Calculated properties

Mo3PbO8 (space group Immm) was studied in r2SCAN, where its ΔE_f equals -1.8 eV atom⁻¹. monoclinic LaTeO4F (space group C2/m) was studied in PBEsol, where its ΔE_f equals -2.1 eV atom⁻¹.